Relaxed structures from a DFT study of a Si dangling bond (backed by three Si, a model of the Pb1 centre) near the interface of SiO2 on Si(001) (model 3)

They can include metastable forms and reference structures, such as a clean host or a free molecule. Learned potentials proposed many of the starting structures, and made any amorphous part.

A reaction's end (H6O69Si133, charge -1, net moment 1 μB), relaxed in r2SCAN:
208
Lattice="10.8886 0 0 0 10.8886 0 0.5359 0.1607 30.0152" pbc="T T T"
O 2.814 8.192 0.154
O 8.322 2.703 0.252
Si 1.662 7.102 0.626
Si 3.934 9.312 0.644
Si 1.297 1.291 0.737
Si 4.407 4.105 0.655
Si 7.252 1.564 0.795
Si 7.461 7.381 0.793
Si 9.146 9.101 0.769
Si 9.435 3.771 0.851
Si 2.822 5.409 1.862
Si 2.837 0.033 1.986
Si 8.332 5.518 1.985
Si 0.096 8.208 1.988
Si 5.58 8.211 1.959
Si 5.682 2.772 2.076
Si 8.302 10.844 2.115
Si 0.044 2.613 2.192
Si 4.231 1.386 3.347
Si 1.493 4.082 3.336
Si 4.224 6.763 3.278
Si 6.989 4.168 3.419
Si 9.721 6.79 3.397
Si 1.461 9.568 3.365
Si 6.843 9.566 3.428
Si 9.63 1.266 3.54
Si 2.857 8.152 4.644
Si 2.859 2.738 4.702
Si 0.169 5.429 4.746
Si 5.561 5.473 4.733
Si 8.283 8.167 4.696
Si 5.534 0.042 4.777
Si 8.294 2.74 4.77
Si 0.147 10.845 4.828
Si 1.507 1.376 6.102
Si 6.918 1.395 6.121
Si 4.212 4.096 6.085
Si 9.685 4.073 6.11
Si 1.526 6.813 6.074
Si 6.935 6.827 6.093
Si 4.176 9.516 6.073
Si 9.631 9.492 6.121
Si 8.302 5.442 7.427
Si 2.866 5.457 7.448
Si 0.132 8.142 7.434
Si 5.561 8.188 7.438
Si 2.841 10.883 7.441
Si 0.142 2.716 7.466
Si 5.563 2.75 7.455
Si 8.288 10.898 7.45
Si 4.201 1.374 8.782
Si 9.652 1.36 8.829
Si 1.508 4.081 8.806
Si 6.947 4.095 8.809
Si 4.221 6.821 8.822
Si 9.669 6.784 8.794
Si 1.472 9.522 8.798
Si 6.912 9.551 8.809
Si 11.026 5.422 10.147
Si 8.289 8.152 10.106
Si 5.545 10.933 10.146
Si 2.872 2.727 10.158
Si 8.289 2.732 10.18
Si 5.597 5.455 10.163
Si 2.84 8.185 10.163
Si 11.015 10.873 10.166
Si 1.515 1.353 11.504
Si 6.875 1.4 11.537
Si 4.246 4.087 11.524
Si 9.676 4.087 11.535
Si 1.501 6.771 11.507
Si 6.963 6.816 11.521
Si 9.621 9.493 11.482
Si 4.186 9.59 11.511
Si 11.057 2.707 12.843
Si 10.958 8.087 12.812
Si 5.577 8.223 12.795
Si 8.214 10.842 12.791
Si 2.909 5.449 12.872
Si 8.321 5.453 12.902
Si 2.847 10.925 12.931
Si 5.56 2.775 12.97
Si 9.598 1.31 14.053
Si 1.427 9.435 14.111
Si 1.564 4.053 14.209
Si 4.279 6.893 14.187
Si 6.883 9.526 14.239
Si 6.968 4.159 14.328
Si 9.662 6.792 14.314
Si 4.197 1.412 14.366
Si 10.878 10.747 15.369
Si 8.376 2.674 15.513
Si 2.812 8.176 15.502
Si 11.102 5.39 15.57
Si 5.762 5.759 15.633
Si 8.258 8.193 15.625
Si 3.044 2.975 15.742
Si 5.579 10.905 15.661
O 1.059 0.871 16.1
Si 10.107 3.648 16.763
Si 4.215 4.632 16.849
Si 7.264 1.152 16.91
Si 1.789 6.562 16.871
Si 3.999 9.63 16.875
Si 9.397 9.756 16.889
Si 0.817 2.01 17.224
O 2.333 2.607 17.238
Si 6.907 7.131 17.241
O 3.012 5.611 17.418
O 8.344 10.908 17.431
H 3.094 10.559 17.61
O 5.007 4.011 18.135
H 9.708 4.025 18.132
O 6.748 1.994 18.217
O 1.069 7.207 18.188
O 9.985 8.998 18.229
Si 5.374 8.534 18.368
O 11.192 1.231 18.552
Si 6.304 3.405 18.871
O 7.55 4.454 18.905
O 9.554 6.436 18.944
Si 10.613 7.675 18.935
Si 7.975 6.023 19.115
O 5.99 9.811 19.235
O 4.767 7.515 19.523
Si 10.91 1.228 20.134
O 5.837 3.124 20.38
O 11.042 8.11 20.437
O 9.32 1.164 20.503
O 4.665 0.784 20.748
O 0.656 2.586 20.709
O 7.713 6.317 20.713
Si 5.649 10.393 20.712
O 0.69 10.759 20.736
O 3.251 2.946 21.021
Si 4.561 7.662 21.127
Si 4.719 2.333 21.225
O 1.589 4.95 21.418
Si 10.928 9.418 21.379
O 7.031 10.88 21.373
O 3.038 7.25 21.483
O 4.911 9.197 21.533
Si 8.591 0.232 21.623
Si 1.781 3.331 21.585
O 9.345 9.688 21.63
O 5.518 6.682 21.979
Si 7.013 6.105 22.164
Si 2.333 6.064 22.326
O 6.98 4.546 22.63
O 5.217 2.504 22.761
O 0.78 9.155 22.782
O 8.754 0.932 23.064
O 1.536 2.817 23.095
O 3.478 5.241 23.123
O 1.348 6.689 23.437
O 7.724 6.948 23.355
Si 6.207 3.486 23.594
H 1.985 3.241 23.834
Si 0.667 8.057 23.959
O 10.023 7.737 24.269
O 7.22 2.552 24.437
Si 8.099 1.194 24.51
O 5.339 4.338 24.664
Si 3.926 5.109 24.661
Si 8.582 7.205 24.705
O 7.186 10.796 24.936
O 2.748 4.207 25.326
O 4.064 6.564 25.334
O 1.367 8.618 25.284
O 9.328 1.43 25.532
O 8.724 5.803 25.521
O 7.947 8.353 25.667
O 5.434 8.827 25.746
Si 6.884 9.549 25.94
H 2.842 10.584 25.877
O 0.762 2.688 26.176
Si 4.544 7.65 26.441
Si 2.144 9.427 26.449
Si 2.042 3.563 26.634
Si 10.16 2.229 26.659
O 9.353 3.602 26.991
Si 8.975 5.184 27.001
O 3.239 8.378 27.067
O 3.132 2.609 27.343
O 5.303 4.142 27.428
O 6.94 10.172 27.44
O 5.401 6.823 27.548
O 1.642 4.777 27.61
O 1.087 9.953 27.555
O 5.384 1.433 27.745
O 10.197 6.021 27.689
O 7.609 5.364 27.836
O 10.352 1.183 27.886
Si 4.582 2.808 28.029
Si 6.027 5.435 28.119
Si 6.158 0.219 28.512
Si 0.581 5.523 28.577
Si 11.029 10.765 28.592
O 9.925 9.744 29.203
O 1.375 6.724 29.307
O 5.097 10.178 29.308
H 7.707 7.302 29.375
O 7.213 0.922 29.502
O 4.431 3.102 29.612
O 10.899 4.44 29.618
O 5.771 5.345 29.72
H 2.357 2.405 29.77
O 0.984 0.346 29.879

A reaction's end (H6O69Si133, charge -1, net moment 1 μB), relaxed in r2SCAN:
208
Lattice="10.8886 0 0 0 10.8886 0 0.5359 0.1607 30.0152" pbc="T T T"
O 2.819 8.193 0.145
O 8.33 2.704 0.242
Si 4.404 4.107 0.647
Si 1.665 7.104 0.614
Si 3.938 9.313 0.635
Si 1.298 1.292 0.729
Si 7.258 1.566 0.781
Si 9.442 3.773 0.842
Si 7.462 7.381 0.78
Si 9.149 9.099 0.757
Si 2.824 5.412 1.854
Si 5.584 8.213 1.949
Si 2.842 0.037 1.975
Si 8.337 5.521 1.973
Si 0.1 8.212 1.976
Si 5.688 2.776 2.063
Si 8.307 10.846 2.101
Si 0.051 2.618 2.184
Si 4.237 1.391 3.335
Si 1.496 4.089 3.329
Si 4.228 6.767 3.268
Si 6.993 4.173 3.406
Si 9.724 6.796 3.385
Si 1.466 9.573 3.354
Si 6.848 9.571 3.416
Si 9.634 1.269 3.526
Si 2.863 8.16 4.634
Si 2.866 2.745 4.693
Si 0.174 5.438 4.737
Si 5.567 5.478 4.723
Si 8.29 8.175 4.688
Si 5.541 0.049 4.766
Si 8.301 2.746 4.757
Si 0.153 10.853 4.818
Si 1.51 1.386 6.092
Si 6.925 1.402 6.108
Si 4.218 4.103 6.077
Si 9.69 4.082 6.096
Si 1.532 6.822 6.064
Si 6.941 6.833 6.083
Si 4.183 9.525 6.062
Si 9.638 9.501 6.112
Si 5.573 2.758 7.446
Si 8.31 5.448 7.417
Si 2.873 5.468 7.44
Si 0.141 8.15 7.427
Si 5.57 8.198 7.43
Si 2.845 10.89 7.43
Si 8.296 10.91 7.441
Si 0.149 2.733 7.458
Si 4.204 1.381 8.768
Si 9.66 1.377 8.818
Si 1.514 4.1 8.803
Si 6.957 4.104 8.801
Si 4.228 6.832 8.815
Si 9.677 6.79 8.784
Si 1.483 9.528 8.792
Si 6.922 9.563 8.8
Si 2.882 2.74 10.146
Si 8.3 8.161 10.095
Si 5.546 10.941 10.134
Si 8.299 2.745 10.18
Si 11.037 5.444 10.154
Si 5.608 5.467 10.154
Si 2.851 8.194 10.166
Si 11.026 10.89 10.152
Si 1.53 1.365 11.489
Si 6.871 1.41 11.521
Si 4.25 4.105 11.512
Si 9.686 4.103 11.536
Si 1.511 6.794 11.525
Si 6.973 6.828 11.512
Si 9.629 9.514 11.461
Si 4.198 9.6 11.514
Si 11.072 2.708 12.831
Si 10.978 8.149 12.819
Si 5.59 8.229 12.8
Si 8.198 10.838 12.759
Si 2.917 5.449 12.878
Si 8.332 5.479 12.897
Si 2.864 10.949 12.927
Si 5.566 2.796 12.959
Si 9.584 1.305 13.995
Si 1.452 9.49 14.148
Si 1.581 4.036 14.211
Si 4.292 6.894 14.188
Si 6.903 9.527 14.244
Si 6.985 4.165 14.313
Si 9.686 6.828 14.289
Si 4.221 1.423 14.365
Si 10.843 10.794 15.361
Si 8.437 2.701 15.469
Si 11.104 5.391 15.511
Si 2.831 8.183 15.499
Si 5.786 5.761 15.636
Si 8.28 8.196 15.643
Si 3.072 2.98 15.747
Si 5.612 10.922 15.656
O 0.853 1.113 16.048
Si 9.562 4.244 16.834
Si 1.772 6.571 16.845
Si 7.295 1.204 16.886
Si 4.226 4.653 16.86
Si 4.04 9.628 16.861
Si 9.401 9.78 16.907
O 2.39 2.58 17.276
Si 6.951 7.099 17.265
Si 0.898 1.994 17.367
O 2.995 5.614 17.399
O 8.361 10.951 17.434
H 10.815 3.201 17.454
H 3.117 10.556 17.585
O 6.755 2.046 18.185
O 5.019 4.069 18.164
O 1.059 7.225 18.163
O 9.992 9.031 18.253
Si 5.393 8.515 18.373
O 0.384 1.123 18.611
Si 6.289 3.414 18.91
Si 10.639 7.714 18.961
O 7.525 4.447 19.097
O 9.585 6.487 19.067
Si 8.018 6.009 19.165
O 5.991 9.789 19.258
O 4.746 7.503 19.514
Si 10.916 1.205 20.19
O 5.772 3.045 20.381
O 11.133 8.168 20.44
O 9.32 1.113 20.493
O 0.608 2.613 20.694
Si 5.653 10.346 20.744
O 4.641 0.714 20.813
O 7.724 6.376 20.753
O 0.724 10.798 20.87
O 3.2 2.866 21.061
Si 4.552 7.62 21.121
Si 4.678 2.271 21.259
O 1.591 4.941 21.397
Si 10.965 9.421 21.44
O 7.038 10.84 21.396
O 3.023 7.238 21.488
Si 8.598 0.196 21.634
Si 1.741 3.325 21.594
O 4.94 9.136 21.563
O 9.372 9.663 21.663
O 5.48 6.601 21.956
Si 6.992 6.083 22.167
Si 2.329 6.044 22.323
O 6.984 4.512 22.606
O 5.195 2.482 22.784
O 0.796 9.127 22.848
O 8.769 0.927 23.058
O 1.444 2.839 23.103
O 3.467 5.207 23.114
O 1.342 6.645 23.446
O 7.636 6.925 23.399
Si 6.207 3.468 23.585
H 1.919 3.233 23.842
Si 0.64 7.994 23.986
O 9.984 7.667 24.213
O 7.222 2.537 24.43
Si 8.107 1.185 24.503
Si 3.931 5.095 24.649
O 5.352 4.339 24.653
Si 8.549 7.175 24.709
O 7.202 10.78 24.924
O 2.76 4.191 25.324
O 4.062 6.557 25.313
O 1.284 8.508 25.359
O 9.333 1.422 25.529
O 8.701 5.779 25.53
O 7.965 8.344 25.68
O 5.448 8.814 25.724
H 2.775 10.513 25.773
Si 6.894 9.538 25.932
O 0.766 2.685 26.17
Si 4.554 7.64 26.418
Si 2.12 9.381 26.438
Si 2.047 3.557 26.63
Si 10.166 2.22 26.656
O 9.357 3.588 26.997
Si 8.972 5.167 27.008
O 3.254 8.372 27.05
O 3.13 2.6 27.344
O 5.302 4.136 27.421
O 6.94 10.169 27.428
O 5.414 6.812 27.522
O 1.648 4.776 27.601
O 1.117 9.954 27.57
O 5.386 1.43 27.738
O 10.198 6.012 27.681
O 10.365 1.173 27.879
O 7.613 5.343 27.855
Si 4.582 2.802 28.024
Si 6.027 5.428 28.111
Si 6.163 0.218 28.502
Si 0.587 5.522 28.566
Si 11.038 10.757 28.592
O 9.93 9.734 29.189
O 1.379 6.727 29.293
O 5.104 10.177 29.301
H 7.707 7.305 29.361
O 7.222 0.923 29.488
O 4.431 3.099 29.607
O 10.91 4.441 29.612
H 2.35 2.394 29.746
O 5.756 5.352 29.71
O 0.971 0.341 29.893
